Calculated properties

compound & symmetry & system & method & remark & energy of formation [eV] \\
\hline
Sc$_3$AlN$_4$ & #221 & neutral interstitial O atom (O$_{\mathrm{i}}$), 32-atom host supercell, chemical potentials taken from the elemental phases & MACE-MPA-0+D3(BJ) (machine-learned potential) & - & 0.4 \\
Sc4Ir7Si6 & Im-3m & neutral Sc-on-Si antisite, 34-atom cell, from the pure elements & LAK & doubtful: it includes the strain energy of another functional's geometry & 1.2 \\
Si$_4$CGe$_3$ & #38 & neutral Ge self-interstitial (Ge$_{\mathrm{i}}$), 32-atom host supercell, chemical potentials taken from the elemental phases & MACE-MPA-0 (machine-learned potential) & - & 1.1 \\
TaTiAl6 & P-6m2 & neutral Ta-on-Al antisite (site 1 of 2), 24-atom cell, from the pure elements & DFT-PBE & doubtful: it includes the strain energy of another functional's geometry & 0.2 \\
MgZn2O3 & P3m1 & neutral H interstitial, 36-atom cell, from the pure elements & DFT-r2SCAN & - & 1.7 \\
BaHfFe$_2$Si$_2$ & #99 & neutral Fe vacancy (V$_{\mathrm{Fe}}$), 24-atom host supercell, chemical potentials taken from the elemental phases & MACE-MPA-0 (machine-learned potential) & - & 1.2 \\
rock-salt NaCl & - & neutral interstitial O atom (O$_{\mathrm{i}}$), supercell size: 32 atoms, chemical potential limit: Cl-rich & DFT (LDA) & doubtful: it includes the strain energy of another functional's geometry & 0.6 \\
ZrS2 & - & neutral S-on-Zr antisite in a sheet, 36-atom cell, Zr-rich & DFT-r2SCAN & doubtful: it includes the strain energy of another functional's geometry & 9.7 \\
TaNb$_2$N$_3$ & #189 & neutral N vacancy (V$_{\mathrm{N}}$), 36-atom host supercell, chemical potentials taken from the elemental phases & revTPSS & doubtful: it includes the strain energy of another functional's geometry & 4.5 \\
Cr3Si-type Mo$_3$Pt & - & neutral Pt vacancy (V$_{\mathrm{Pt}}$), supercell size: 32 atoms, chemical potential limit: Pt-rich & PET-OMat-S (machine-learned potential) & - & 3.5 \\
Ga3P2As & I-4m2 & neutral Ga vacancy (next to 2 As and 2 P), 30-atom cell, from the pure elements & PET-OMat-S (machine-learned potential) & - & 3.5 \\
Ge3SSeTe & P3m1 & neutral Se vacancy, 24-atom cell, from the pure elements & LAK & doubtful: it includes the strain energy of another functional's geometry & 1.2 \\
ZnAg$_3$ & #194 & neutral interstitial C atom (C$_{\mathrm{i}}$), supercell size: 24 atoms, chemical potential limit: Zn-rich & DFT-PBEsol & doubtful & 3.3 \\
Cu$_2$Mn$_2$AsSb & #99 & neutral Mn vacancy (V$_{\mathrm{Mn}}$) (next to 1 As, 4 Cu and 4 Sb), 24-atom host supercell, chemical potentials taken from the elemental phases & MACE-MPA-0 (machine-learned potential) & not the ground state & -0.6 \\
Ca$_3$ZnCu$_2$O$_6$ & #10 & neutral interstitial H atom (H$_{\mathrm{i}}$), 24-atom host supercell, chemical potentials taken from the elemental phases & MACE-MPA-0 (machine-learned potential) & - & 0.0 \\
TaSSe & #156 & neutral Se vacancy (V$_{\mathrm{Se}}$) (site 4 of 4), 36-atom host supercell, chemical potentials taken from the elemental phases & PBE+D3(BJ) & - & 2.5 \\
Hf$_3$InN$_4$ & #221 & neutral Hf vacancy (V$_{\mathrm{Hf}}$), 64-atom host supercell, chemical potentials taken from the elemental phases & DFT-r2SCAN & - & 0.8 \\
HfZrTiN$_3$ & #156 & neutral interstitial C atom (C$_{\mathrm{i}}$), 24-atom host supercell, chemical potentials taken from the elemental phases & PET-MAD-S 1.6 (machine-learned potential) & - & 4.0 \\
WMo$_3$ & #123 & neutral interstitial H atom (H$_{\mathrm{i}}$), supercell size: 32 atoms, chemical potential limit: W-rich & DFT-r2SCAN & doubtful: it includes the strain energy of another functional's geometry & 0.8 \\
PtTe & #166 & neutral Te-on-Pt antisite defect (Te$_{\mathrm{Pt}}$), supercell size: 28 atoms, chemical potential limit: Pt-rich & PET-OMat-S (machine-learned potential) & - & 1.8 \\
Lu$_2$Si$_4$TaNbO$_{16}$ & #115 & neutral Si vacancy (V$_{\mathrm{Si}}$) (site 1 of 3), 24-atom host supercell, chemical potentials taken from the elemental phases & rSCAN & doubtful: it includes the strain energy of another functional's geometry & 11.5 \\
ZrTiO$_4$ & #11 & neutral O vacancy (V$_{\mathrm{O}}$) (site 3 of 4), 24-atom host supercell, chemical potentials taken from the elemental phases & revPBE & doubtful: it includes the strain energy of another functional's geometry & 4.8 \\
Ba2HfZrO6 & P4/mmm & neutral Hf vacancy, 40-atom cell, from the pure elements & WC & doubtful: it includes the strain energy of another functional's geometry & 16.9 \\
CdZnO2 & P3m1 & neutral Cd vacancy, 36-atom cell, from the pure elements & SevenNet-0 (machine-learned potential) & - & 4.1 \\